When rhombohedral NaLuSe₂ [R3̄m, no. 166] is calculated with HSE06, the calculated E_g is 2.78 eV.
As measured, Cu2CdSnS4 (I-42m) has a band gap of 1.38 eV (tetragonal). We ran HSE06 on stannite-type Cu₂CdSnS₄ and found that its calculated E_g is 1.19 eV.
When orthorhombic GaAl₃Sb₃As [Pmm2, no. 25] (+1.5% biaxial strain parallel to (100), zero out-of-plane strain) is calculated with PBE0-1/3, the calculated E_g is 2.26 eV.
We ran HSE06 on rhombohedral AuSbSe₂ [R3̄m, no. 166] (cell parameters taken from InSbSe₂) and found that its calculated E_g is 0.00 eV.
We ran rVV10 on Ti3TeS5 [Cm] and found that its calculated E_g is 0.00 eV.
As measured, Sc2O3 (cubic, Ia-3) has a band gap of 6.0 eV. When rhombohedral Sc₂O₃ [R3̄, no. 148] is calculated with r2SCANh, the calculated E_g is 5.59 eV.
When tetragonal Mn₃SnAs [P4̄m2, no. 115] is calculated with HISS, the calculated E_g is 0.00 eV.
When tetragonal Hf₄AgGa [I422, no. 97] is calculated with HSE06, the calculated E_g is 0.00 eV.
When rhombohedral HgCd₃STe₃ [R3m, no. 160] is calculated with HSE06, the calculated E_g is 0.64 eV.
When monoclinic IO₂F [Cc, no. 9] (under biaxial strain of +1% in the (010) plane) is calculated with GW (G0W0 from r2SCAN), the calculated E_g is 4.02 eV.
We ran r2SCAN on Hg2SnGeP4 [I-4] (on the lattice of Hg2SnSiP4) and found that its calculated E_g is 0.33 eV.
We ran PBEsol on monoclinic Ca₂SnTe₃ [C2/m, no. 12] and found that its calculated E_g is 1.15 eV.
We ran r2SCAN on cubic IrPS [P2₁3, no. 198] and found that its calculated E_g is 2.10 eV.
Experimentally, Ag2GeTe3 (phase not stated) has a band gap of 0.25 eV (existence of the compound disputed). We ran HSE06 on orthorhombic Ag₂GeTe₃ [Imm2, no. 44] and found that its calculated E_g is 0.00 eV.
When tetragonal Sn₂Si₃C₄Ge [I4̄m2, no. 119] is calculated with revTPSS, the calculated E_g is 0.00 eV.
When trigonal TlCdPCl₆ [P312, no. 149] is calculated with HSE06, the calculated E_g is 3.33 eV.